Simulation summary

compound  space group  system  theory  remark  pair association energy (negative favors association) [eV]
Mg7AuC12  P1  middle dopant pair  rMS-RPBEl  doubtful: it includes the strain energy of another functional's geometry  -0.641
Nb8ReN9  Cm  middle dopant pair  HSEsol  doubtful: it includes the strain energy of another functional's geometry  0.736
Co7Al11Ge  P-1  far pair  vdW-DF2  doubtful: it includes the strain energy of another functional's geometry  0.045
Ni7PdPt8  I4/mmm  middle dopant pair  hybrid DFT (HSE06)  doubtful: it includes the strain energy of another functional's geometry  -0.295
Ni7RhAl8  I4/mmm  close pair  hybrid DFT (HSE06)  doubtful: it includes the strain energy of another functional's geometry  0.023
Pd3Nb6S16Br2  Cm  pair in the close arrangement  OFR2  doubtful: it includes the strain energy of another functional's geometry  -0.206
Sc8Se7N  Fmmm  close pair  DFT (PBEsol)  doubtful  -0.049
Na3Ag3Mn3Te5S  Cm  pair in the close arrangement  PET-OMat-S (machine-learned potential)  not the ground state  -0.217